DFT results

HSE06+D3 predicts that FH2In2NS2 (#12) has a calculated least direct gap of 1.91 eV, a calculated band gap with spin-orbit coupling of 1.91 eV, a density of 4.65 g/cm³ and an energy above competing phases of 99 meV/atom.
HSE predicts that RbZn2VMoO8 (R3) has a calculated least direct gap of 4.80 eV.
HSE predicts that CaMg4O5 (C2/m) has a calculated least direct gap of 6.08 eV.
r2SCAN+U gives CaFeO4 (I41/a) a calculated least direct gap of 1.61 eV.
HSE predicts that Na2O4Zn3 (#15) has a calculated least direct gap of 2.85 eV.
HSE gives AlKOS (#64) a calculated least direct gap of 4.49 eV.
HSE predicts that BeGa2Si2O8 (I41/acd) has a calculated least direct gap of 6.45 eV.
HSE predicts that ThP2S6 (P42/m) has a calculated least direct gap of 3.60 eV, a calculated band gap with spin-orbit coupling of 3.49 eV, a density of 3.27 g/cm³ and an energy above competing phases of -26 meV/atom.
HSE predicts that Bi15F32O8Tl (#1) has a calculated least direct gap of 4.23 eV.
HSE predicts that ScInS2 (P63/mmc) has a calculated least direct gap of 2.21 eV, a calculated band gap with spin-orbit coupling of 0.91 eV, a density of 4.11 g/cm³ and an energy above competing phases of 50 meV/atom.
HSE predicts that GeSe2 (#43) has a calculated least direct gap of 2.53 eV and a calculated band gap with spin-orbit coupling of 2.43 eV. Experimentally, GeSe2 (P21/c) has a band gap of 2.5 eV (crystalline). Experimentally, GeSe2 (amorphous, glass) has an optical gap of 2.24 eV (approximate).
HSE gives O7TcY3 (#20) a calculated least direct gap of 1.99 eV.
HSE predicts that CuO6PaY2 (#166) has a calculated least direct gap of 3.53 eV and a calculated band gap with spin-orbit coupling of 3.26 eV.
HSE predicts that PbPt2SnTi2 (#115) has a calculated least direct gap of 1.20 eV and a calculated band gap with spin-orbit coupling of 1.13 eV.
HSE predicts that Na6S4Se8Si3Zn3 (#121) has a calculated least direct gap of 3.28 eV.
HSE predicts that BrCdCl (#62) has a calculated least direct gap of 3.78 eV and a calculated band gap with spin-orbit coupling of 3.64 eV.
HSE gives In3Al5O12 (Ia-3d) a calculated least direct gap of 4.32 eV, a calculated band gap with spin-orbit coupling of 4.26 eV, a density of 5.40 g/cm³ and an energy above competing phases of 58 meV/atom.
HSE gives N4WY2 (#62) a calculated least direct gap of 3.40 eV, a calculated band gap with spin-orbit coupling of 3.19 eV, a density of 6.47 g/cm³ and an energy above competing phases of -70 meV/atom.
HSE predicts that Ca2F4LiLu2NaO8Si2 (#142) has a calculated least direct gap of 6.48 eV.
HSE predicts that MoN2 (#187) has a calculated least direct gap of 1.76 eV.
HSE predicts that zircon-type O4SiZr has a calculated least direct gap of 6.73 eV.
HSE gives Ca6N2Te3 (#167) a calculated least direct gap of 2.85 eV and a calculated band gap with spin-orbit coupling of 2.77 eV.
HSE predicts that NdYGaAlO6 (P-1) (remark: 4f levels left out) has a calculated least direct gap of 6.63 eV and a calculated band gap with spin-orbit coupling of 6.58 eV.
HSE predicts that Ba3Bi4Br12Sr9 (#5) has a calculated least direct gap of 2.02 eV and a density of 4.27 g/cm³.